We ran DFT (r2SCAN) on Zr at the Nb position in ferroelectric LiNbO₃ (space group No. 161) and found that its nearest-neighbour Zr–O distance, charge state +1 is 1.98 Å and its displacement of Zr from the lattice site in charge state +1 is 0.13 Å.